Compound  Space group  Method  Result
PbO  Cmce, orthorhombic  r2SCAN+rVV10  hole density of states mass 1.8 m_e; effective density of valence states at 300 K 6.3e+19 per cm³; distance to the next valence band 0.35 eV
WO(P2O7)  Pnma, orthorhombic  r2SCAN+rVV10  hole density of states mass 6.2 m_e; effective density of valence states at 300 K 3.8e+20 per cm³; distance to the next valence band 0.00 eV
AuInTe2  Pccm, orthorhombic  r2SCAN+rVV10  hole density of states mass 0.57 m_e; effective density of valence states at 300 K 1.1e+19 per cm³; distance to the next valence band 0.05 eV
KH7C3O3  C2/m  r2SCAN+rVV10  hole density of states mass 3.0 m_e; effective density of valence states at 300 K 1.3e+20 per cm³; distance to the next valence band 0.03 eV
NiPSe3  C2/m, monoclinic  r2SCAN+rVV10  hole density of states mass 3.3 m_e; effective density of valence states at 300 K 1.5e+20 per cm³; distance to the next valence band of its spin 0.00 eV
HgSb2S4  C2/m, monoclinic  r2SCAN+rVV10  hole density of states mass 3.4 m_e; effective density of valence states at 300 K 1.6e+20 per cm³; distance to the next valence band 0.07 eV
C2H3CuN4S  P2_1/c, monoclinic  r2SCAN+rVV10  hole density of states mass 24 m_e; effective density of valence states at 300 K 2.9e+21 per cm³; distance to the next valence band 0.00 eV
AgSCl5  Imma  r2SCAN+rVV10  hole density of states mass 3.1 m_e; effective density of valence states at 300 K 1.4e+20 per cm³; distance to the next valence band 0.03 eV
LiSO3F  C2/m  r2SCAN+rVV10  hole density of states mass 8.2 m_e; effective density of valence states at 300 K 5.9e+20 per cm³; distance to the next valence band 0.05 eV
VICl  C2/m, monoclinic  r2SCAN+U+rVV10  hole density of states mass 10 m_e; effective density of valence states at 300 K 7.9e+20 per cm³; distance to the next valence band of its spin 0.00 eV
BiI2F  Immm  r2SCAN+rVV10  hole density of states mass 4.9 m_e; effective density of valence states at 300 K 2.7e+20 per cm³; distance to the next valence band 0.19 eV
CoSeO3·H2O  P2_1/c, monoclinic  r2SCAN+U+rVV10  hole density of states mass 7.2 m_e; effective density of valence states at 300 K 4.8e+20 per cm³; distance to the next valence band of its spin 0.00 eV
CaMgBr4  P2/m  r2SCAN+rVV10  hole density of states mass 2.0 m_e; effective density of valence states at 300 K 7.1e+19 per cm³; distance to the next valence band 0.16 eV
InSnBr2F  P2_1/m, monoclinic  r2SCAN+rVV10  hole density of states mass 1.3 m_e; effective density of valence states at 300 K 3.7e+19 per cm³; distance to the next valence band 0.10 eV
NbVS4  Pm, monoclinic  r2SCAN+rVV10  hole density of states mass 4.8 m_e; effective density of valence states at 300 K 2.6e+20 per cm³; distance to the next valence band of its spin 0.02 eV
P2Te4O13  P2_1/c, monoclinic  r2SCAN+rVV10  hole density of states mass 2.4 m_e; effective density of valence states at 300 K 9.6e+19 per cm³; distance to the next valence band 0.00 eV